When Ga on Si's site next to S on O's site in alpha-quartz SiO2 [P3221] (charge +1, atom: Ga with 3 O at 1.75 to 2.06 Å and 1 S at 2.34 Å, part of the defect) is calculated with PBEsol ΔSCF on r2SCAN geometries (remark: such values missed their lab check, which had only other elements), the core-level Ga 2p binding-energy shift (relative to Ga on Si's site at charge -1) is 3.03 eV.
When a Ga atom (neighbours O at 1.87, 1.89, 1.92, 2.05 and 2.18 Å; nearest metal Zn at 3.08 Å; 2.62 Å from the defect) at interstitial H (charge +1; as a hydroxyl; nearest metals Ga at 2.4 Å, Zn at 2.4 Å, Ga at 2.6 Å, Ga at 3.1 Å and Ga at 3.2 Å) in amorphous ternary oxide containing gallium and zinc in a mole ratio of 5 to 1 is calculated with HSE06 ΔSCF on r2SCAN geometries (remark: not checked against measurements; a learned potential made the glass; without the cell's charged background, about 0.2 eV higher per unit of positive charge), the core-level Ga 2p binding-energy shift (relative to its element's mean in the defect-free film) is 0.49 eV.